Calculated properties

formula	space group	theory	result
InMg2LiTe4	No. 36	r2SCAN+rVV10	formation energy -0.88 eV/atom
ThTl2F6	No. 49	DFT-r2SCAN	D_calc 5.93 g/cm^3; energy relative to competing phases 113 meV/atom; cohesive energy per atom 4.95 eV/atom